We ran PBE0-D3(BJ)//ωB97X-D3(BJ) on the gas-phase protolysis TiCpCl3 + HI → TiCpCl2I + HCl (remark: the same calculation in ωB97M-V missed its lab check on activation energies) and found that its activation enthalpy at 298 K (from separated reactants, singlet path) is 50.9 kJ/mol.
When an H that isn't a hydroxyl's at an O vacancy holding one H (charge 0; with one electron trapped on metals) in amorphous Ga-Zn mixed oxide with a molar Ga-to-Zn ratio of 5:1 is calculated with r2SCAN meta-GGA (remark: not checked against measurements; a learned potential made the glass; such forms are almost never the stable ones; some sites may ionize in a larger cell; some sites aren't minima in HSE06), the isotropic ¹H hyperfine coupling (mean over 32 sites) is 96 MHz, the isotropic ¹H hyperfine coupling (lowest of 32 sites) is -1.0 MHz, the isotropic ¹H hyperfine coupling (highest of 32 sites) is 281 MHz, the scatter (1σ) of the isotropic ¹H hyperfine coupling (over 32 sites) is 85 MHz, the isotropic ¹H hyperfine coupling (mean over the 5 sites where it's bonded to 1 Ga) is 28 MHz and the isotropic ¹H hyperfine coupling (mean over the 16 sites where it's bonded to 2 Ga) is 101 MHz.
We ran r2SCAN+rVV10 on the XeF2 adsorption complex on clean Al(111) (coverage 0.91 per nm², reacted: split into Xe (unbound) and 2 × F (on Al), 2 Xe-F bonds opened) (remark: some Bader basins are ill defined) and found that its net Bader charge on the adsorbate's original atoms is -1.82 e.
We ran r2SCAN-D4/SMD//B3LYP-D4 on Si–Si bond scission by OH⁻ in water for the silicon model cluster Si(SiH3)(OH)2–SiH3 (2 additional explicit water molecules, 1 M etchant, associative mechanism) (remark: this method missed its lab check) and found that its Gibbs energy barrier at 25 °C (largest rise from the reactants or any minimum reached first) is 49.4 kJ/mol and its log10 of the Eyring rate per bond in s⁻¹ (25 °C, 1 mol/L of etchant) is 4.1.
When a surface Zr atom (bonded to 6 O, and to N of the adsorbate; 1.5 Å below the adsorbate-free surface's top heavy atom) beside the adsorbed product of the step O-Hf(NMe2)3* + H2O → O-Hf(NMe2)2(OH)* + HNMe2 (earlier: Hf(NMe2)4 binds at O-H and loses NMe2 as HNMe2) on hydroxylated (-111) face of monoclinic-phase ZrO2 bearing 4.5 bridging OH groups per square nanometer (adsorbed at a surface density of 0.75 × 10¹⁴ per cm²) is calculated with r2SCAN ΔSCF on r2SCAN+rVV10 geometries (remark: its lab check passed, but had no case like this; its calibration, in a metal, may not carry over; the product may have lower forms; less sure for a transition metal in a compound), the core-level Zr 3d5/2 binding energy (from the vacuum level of the adsorbate-free surface, calibrated to one measured line) is 186.03 eV.
When a defect pair of Al-site Ga and Al-site Mg in α-Al2O3 (charge +1, spin 1, about C1 symmetry, nucleus: O with 3 Al at 1.86 to 2.04 Å, 6.17 Å from the atom with the most spin) is calculated with r2SCAN on HSE06 geometries (remark: in a test radical the isotropic part was over 25% off the all-electron value), the isotropic ¹⁷O hyperfine coupling a is -36.0 MHz and the axial ¹⁷O hyperfine coupling b (A∥ = a + 2b) is -43.9 MHz.
We ran optB88-vdW//rev-vdW-DF2 on *Al(CH3)Cl → *Al(CH3) + *Cl over Rh(100) (remark: this method puts whole depositions too far uphill) and found that its reaction energy (each species adsorbed separately) is -0.52 eV.
We ran HSE06 on r2SCAN geometries on an H atom (neighbours Zn at 1.60 Å (which has 3 O), Zn at 1.85 Å (4 O); nearest O at 2.58 and 2.74 Å) at an O vacancy holding two H (charge 0; as two H on metals; the missing O was bonded to 1 Ga and 2 Zn; nearest metals Ga at 1.9 Å, Zn at 1.9 Å, Zn at 2.1 Å, Zn at 3.1 Å and Ga at 3.3 Å) in amorphous In-Ga-Zn-O (In:Ga:Zn = 1:1:2) (remark: such values missed their lab check, which had only other elements; a learned potential made the glass) and found that its quadrupole coupling C_Q of ²H is 0.065 MHz and its field-gradient asymmetry η is 0.36.
When a recoil event initiated on the sulfur sublattice of MoS2 (2H stacking, 3 Mo nearest neighbours, 0 K, 150-atom cell with r2SCAN+rVV10 lattice parameters, initial velocity roughly 3° from [0001], at 47° to a bond, line of flight passing 0.2 Å from the S atom 3.1 Å ahead, individual trajectory for a 32.6 eV recoil) is calculated with r2SCAN molecular dynamics, the time of the highest potential energy is 52.3 fs, the distance of the struck atom from its site (at the highest potential energy) is 2.80 Å, the closest Mo-Mo approach in the cell is 2.53 Å, the closest Mo-S approach in the cell is 1.72 Å and the closest S-S approach in the cell is 1.48 Å.
We ran HSE06 hybrid DFT on interstitial C near the interface of SiO2 on the polar faces of 4H-SiC (model 3) (0.6 Å into the amorphous SiO2 from interface 2, the C face, (000-1), of 4H-SiC against SiO2, bonded to 1 C + 1 O at charge +2, bonded to 1 C + 1 H + 2 Si at charge -2) (remark: one site in one model; includes a wider rearrangement of the stack; the defect moves or rebonds away from this site; not converged with the cell's size; this method missed its lab check) and found that its transition level above valence band of amorphous SiO2 (+1/0) is 3.48 eV and its transition level below conduction band of amorphous SiO2 (+1/0) is 4.00 eV.
We ran HSE06 hybrid DFT on a defect pair of Ga-site Mg and an As vacancy defect in GaAs (lowest-energy configuration for each charge state) and found that its relaxation volume (charge -1, Fermi level at the valence band top) is -16.8 Å³, its relaxation volume (charge -1, Fermi level at the conduction band bottom) is -35.5 Å³, its slope of the formation energy with tensile biaxial strain in the (001) plane (charge -1, Fermi level at the valence band top, minimum over orientations) is 55 meV/%, its slope of the formation energy with tensile biaxial strain in the (001) plane (charge -1, Fermi level at the valence band top, maximum over orientations) is 151 meV/%, its slope of the formation energy with tensile strain under uniaxial stress along [110] (charge -1, Fermi level at the valence band top, minimum over orientations) is 0 meV/% and its slope of the formation energy with tensile strain under uniaxial stress along [110] (charge -1, Fermi level at the valence band top, maximum over orientations) is 92 meV/%.
When H on O's site (1.5 Å into the amorphous Al2O3 from the electrode's outer plane; nearest its centre are H at 0.0 Å, W at 1.8 Å and Al at 1.8 Å) in a stack of W(110)/a-Al2O3/W(110) (+6.2 O/nm²) is calculated with PBEsol on r2SCAN geometries (remark: atoms' shifts narrowly missed their lab check; one small model of the interface; the stack has a lower, rebuilt form; includes a wider rearrangement of the stack; atoms move off their sites), the initial-state W 4f binding-energy shift caused by the defect (mean over 2 atoms 3.4 Å from the defect's centre) is 0.14 eV and the initial-state Al 2p binding-energy shift caused by the defect (one atom 3.4 Å from the defect's centre) is 0.22 eV.
We ran transition-state theory on HSE06//r2SCAN+rVV10 on a single Mg adatom on Si(100)-(2×1), with one OH and one H on each dimer, and every OH on the same side of the row (remark: the same calculation in r2SCAN+rVV10 missed its lab check on barriers; the adatom is only metastable, as it can react with the surface; the prefactor is assumed, and may be tenfold off) and found that its rate per path of hopping in the second easiest direction (25 °C) is 3.1e+07 s⁻¹, its rate per path of hopping in the second easiest direction (100 °C) is 4.5e+08 s⁻¹, its rate per path of hopping in the second easiest direction (250 °C) is 1e+10 s⁻¹ and its rate per path of hopping in the second easiest direction (400 °C) is 6.3e+10 s⁻¹.
When the band of the torsion of OH bonded to Hf (one mode per cell) at the reacting site after the step Hf-O-H* + SiMe3(NMe2) → Hf-O-SiMe3* + HNMe2 (earlier: HfCl4 binds at O-H and loses Cl as HCl, then H2O replaces the grafted group's Cl with OH, releasing HCl (three times)) on α-cristobalite SiO2(101) surface with 4.9 single silanol groups per nm² (cell area 1.6 nm²) is calculated with DFT (PBEsol) (remark: not checked against measurements; another conformer than in r2SCAN+rVV10; a dipole slope is far from the other methods'; the product may have lower forms; less sure, as it couples to atoms that were held; rough, from few k-points), the infrared intensity (per cell, summed over both in-plane directions) is 35 km/mol.
When a vacant O site near the interface of SiO2 on both polar faces of GaN (6.1 Å into the amorphous SiO2 from interface 1, the Ga face, (0001), of GaN against SiO2, total charge +1, reaction: Si-H-Si → Si-Si + H on a nearby anion) is calculated with HISS + transition-state theory with a kT/h prefactor (remark: one path at one site in one model; more than one step, with one saddle converged; the products have a lower arrangement; not checked against measurements), the log10 of the zero-point-corrected reverse rate per second (at 125 °C) is 5.0 and the log10 of the zero-point-corrected reverse rate per second (at 400 °C) is 8.5.
We ran HSE06 hybrid DFT on a defect pair of Hf-site Ti and a Hf vacancy defect in zircon-type HfSiO4 (charge -1, spin 1/2, about C1 symmetry, nucleus: O with 1 Si at 1.58 Å and 1 Hf at 2.00 Å, 2.9 Å from the atom with the most spin) (remark: this charge is never the stable one) and found that its isotropic ¹⁷O hyperfine coupling a is -3.85 MHz, its axial ¹⁷O hyperfine coupling b (A∥ = a + 2b) is -4.26 MHz, its quadrupole coupling eQVzz/h of ¹⁷O is -3.94 MHz, its field-gradient asymmetry η is 0.55, its net spin on the atom (in its Voronoi cell) is 0.022 electrons and its net s spin on the atom (in its PAW sphere) is 0.001 electrons.
When an F atom (bonded to 2 Zn of the surface) of reacted ClF3 (split into ClF2 (on O and Zn) and F (on Zn)) on fluorinated wurtzite ZnO(10-10) (F coverage 11.9 nm⁻²) (adsorbed at a surface density of 0.75 × 10¹⁴ per cm²) is calculated with PBEsol ΔSCF on r2SCAN+rVV10 geometries (remark: not checked against measurements; the surface is metastable, as it has a lower form; other products may be lower), the core-level F 1s binding-energy shift (relative to F bonded to Cl in gaseous ClF3, a mean over 3 such atoms) is -2.00 eV.
We ran HSE06 hybrid DFT on Bi on Sc's site in cubic Sc2O3 [Ia-3] (on the 8a site with 6 O neighbours at a mean 2.12 Å) (remark: a further charge may be stable) and found that its highest stable charge is 2 e and its lowest stable charge is -2 e.
When an O atom (neighbours Zn at 2.00 Å (which has 4 O), In at 2.11 Å (5 O), In at 2.19 Å (6 O), In at 2.41 Å (5 O); 3.24 Å from the defect) at an O vacancy (charge 0; the missing O was bonded to 3 In; nearest metals In at 1.7 Å, In at 1.8 Å, In at 2.1 Å, In at 3.5 Å and In at 3.8 Å) in amorphous In-Zn oxide (In:Zn = 5:1) (1 eV broadening, energy scale calibrated to ZnO's measured peak) is calculated with r2SCAN with half a core hole (remark: such values missed their lab check; a learned potential made the glass; it may ionize in a larger cell), the onset of the O K-edge absorption (where the cross-section reaches 0.25 Mb) is 530.98 eV, the centroid of the O K-edge absorption (over 528 to 548 eV) is 538.34 eV, the peak energy of the O K-edge absorption (1st of 4 peaks) is 533.4 eV, the peak energy of the O K-edge absorption (2nd of 4 peaks) is 536.9 eV, the peak energy of the O K-edge absorption (3rd of 4 peaks) is 539.7 eV and the peak energy of the O K-edge absorption (4th of 4 peaks) is 546.4 eV.
When diffusion of P through the fcc Ir lattice is calculated with RPBE (remark: the same calculation in r2SCAN missed its lab check), the energy of the substitutional P above the most stable state of P there is 0.00 eV and the energy of the pair of substitutional P and a vacancy on Ir sites above the most stable state of P there is 0.66 eV.
When Cu on Ge's site in diamond-cubic Ge [Fd-3m] (at the measured lattice, charge -1, spin 1, about C3v symmetry, nucleus: Ge with 4 Ge at 2.45 Å, 6.2 Å from the atom with the most spin, mean of 3 alike) is calculated with DD-PBE0 on HSE06 geometries (remark: the ground state is unsure; probably depends on the cell's size; sensitive to the k-mesh; the isotropic part lacks core polarization), the isotropic ⁷³Ge hyperfine coupling a is -1.52 MHz and the axial ⁷³Ge hyperfine coupling b (A∥ = a + 2b) is -0.57 MHz.
We ran r2SCAN on HSE06 geometries on a defect pair of Ga-site Fe and Ga-site Sn in GaN (charge 0, spin 2, about Cs symmetry, nucleus: Ga with 4 N at 1.92 to 1.96 Å, 3.08 Å from the atom with the most spin, mean of 2 alike) (remark: the isotropic part lacks core polarization; in a test radical the isotropic part was over 25% off the all-electron value) and found that its isotropic ⁶⁹Ga hyperfine coupling a is 7.96 MHz and its axial ⁶⁹Ga hyperfine coupling b (A∥ = a + 2b) is 0.72 MHz.
When the reaction La(acnac)3* + 3 H* (on O) → La vacancy holding 3 H + La(acnac)3(g) (acnac = 4-iminopent-2-en-2-olate) at a top La atom (originally bonded to 6 O) on bare hexagonal La2O3(0001) (1.20 nm² cell) is calculated with HSE06-D3(BJ)//r2SCAN+rVV10 (remark: not checked against measurements; a state may be metastable; crowded by its periodic images), the desorption energy of the etch product is 4.58 eV.
We ran transition-state theory on r2SCAN+rVV10 on the reaction O-H* + SnCl4 → O-SnCl3* + HCl (first ligand exchange) on hydroxyl-covered β-Ga2O3(010) surface bearing 5.8 terminal and 5.8 bridging OH groups nm⁻² (1.37 nm² surface cell) (remark: this method missed its lab check on barriers; the products lie above the transition state) and found that its log10 of the rate constant of crossing the barrier in s⁻¹ (from the adsorbed state, 100 °C) is -4.2, its log10 of the rate constant of crossing the barrier in s⁻¹ (from the adsorbed state, 200 °C) is -0.7, its log10 of the rate constant of crossing the barrier in s⁻¹ (from the adsorbed state, 300 °C) is 1.6 and its log10 of the rate constant of crossing the barrier in s⁻¹ (from the adsorbed state, 400 °C) is 3.2.